a bilayer of GaSe-type GaInS2 (S-In-Ga-S from the bottom) on HfSe2 in AbC AccA stacking, sites lettered from the bottom, anions in capitals, strained to a common lattice; HSE06-D3(BJ) on r2SCAN+rVV10 geometries (remark: not checked against measurements); potential step (top vacuum minus bottom vacuum) 382.4 mV
bilayer of GaSe-type GaInS2 (S-In-Ga-S from the bottom) on GaSe in AbbA CaaC stacking, stacking notation starts at the bottom, capitals mark anions, common in-plane lattice imposed on the layers; optB86b-vdW (remark: not checked against measurements); potential step (top vacuum minus bottom vacuum) 257.3 mV; in-plane rigid-layer mode frequency 14.4 cm⁻¹; interlayer breathing mode frequency in the rigid-layer approximation 26.9 cm⁻¹
bilayer of WSiGeN4 (N-Si-N-W-N-Ge-N from the bottom) on MoSi2N4 in AbBcBbA AcCbCcA stacking, stacking notation starts at the bottom, capitals mark anions, common in-plane lattice imposed on the layers; HSE06-D3(BJ) on r2SCAN+rVV10 geometries (remark: not checked against measurements); potential step (top vacuum minus bottom vacuum) -561.3 mV
bilayer of BiTeI (Te-Bi-I from the bottom) in AbC BcA stacking, stacking listed bottom to top, anions in uppercase; rev-vdW-DF2 (remark: not checked against measurements); potential step (top vacuum minus bottom vacuum) -782.6 mV; in-plane rigid-layer mode frequency 10.4 cm⁻¹; interlayer breathing mode frequency in the rigid-layer approximation 21.5 cm⁻¹
anti-aligned CdCl2-on-GaSe bilayer in the AbbA CbA registry, stacking notation starts at the bottom, capitals mark anions, common in-plane lattice imposed on the layers; optB86b-vdW (remark: not checked against measurements); potential step (top vacuum minus bottom vacuum) 55.3 mV; in-plane rigid-layer mode frequency 15.1 cm⁻¹; interlayer breathing mode frequency in the rigid-layer approximation 28.1 cm⁻¹